Cd3ZnS2Te2 (P3m1) by DFT (r2SCAN) → bulk modulus K 51 GPa